rutile TiO2 with 1 Sb for Ti and 1 N for O in 8 formula units (lowest arrangement found, stress-free, space group Imm2, the ideal rutile cell's axes a ≤ b) was studied in DFT-PBEsol (remark: not checked against measurements), where its unit-cell edge length a equals 4.617 angstrom, its unit-cell edge length b equals 4.617 angstrom, its cell parameter along the c axis equals 2.979 angstrom, its volume per formula unit equals 31.75 Å^3 and its maximum lattice angle deviation from 90° equals 0.2 degrees. Within transition-state theory on HSE06-D3(BJ)//r2SCAN+rVV10, the reaction O-Ga(NMe2)2* + H2O → O-Ga(NMe2)(OH)* + HNMe2 (co-reactant's ligand exchange; following O-H* + Ga(NMe2)3 → O-Ga(NMe2)2* + HNMe2; the grafted Ga is bonded to one O and one OH of the surface) on amorphous InGaZnO$_{4}$ with 6.9 OH/nm² (1.16 nm² cell) (remark: r2SCAN+rVV10 missed its lab check on barriers; a higher saddle may lie on the way; a lower path may exist; one patch of a glass that a learned potential made) is found to have a log10 of the gas-surface reaction rate in s⁻¹ per free site at a reactant gas pressure of 1 Torr and 100 °C of 0.8, a log10 of the gas-surface reaction rate in s⁻¹ per free site at a reactant gas pressure of 1 Torr and 200 °C of 1.2, a log10 of the gas-surface reaction rate in s⁻¹ per free site at a reactant gas pressure of 1 Torr and 300 °C of 1.4, a log10 of the gas-surface reaction rate in s⁻¹ per free site at a reactant gas pressure of 1 Torr and 400 °C of 1.6, a log10 of the surface reaction rate constant in s⁻¹, starting from the adsorbed state, at 100 °C of 3.7 and a log10 of the surface reaction rate constant in s⁻¹, starting from the adsorbed state, at 200 °C of 5.6. the gas-phase reaction SnMe2(NMe2)2 → SnMe2(NMe2) + NMe2 was studied in r2SCAN-D4//PBE0-D3(BJ) (remark: not checked against measurements), where its bond dissociation enthalpy at 298 K equals 214.5 kJ mol⁻¹. An O atom (in C8H11O2Si; bonded to C and Si; accepting an H bond from O; one of 2 alike) of the adsorbed product of the step O-H* + SiPh(OMe)3 → O-SiPh(OMe)2* + MeOH on OH-terminated α-cristobalite SiO$_{2}$(101) bearing 4.9 single Si–OH groups per square nanometer (coverage 0.61 per nm²) was studied in r2SCAN+rVV10 (remark: the product may have lower forms), where its interatomic distance between bonded O and C atoms equals 1.44 angstrom, its interatomic distance between bonded O and Si atoms equals 1.64 angstrom, its H···A hydrogen-bond length (accepted from O) equals 1.87 angstrom and its z coordinate relative to the highest non-hydrogen atom of the slab without adsorbate equals 1.5 angstrom.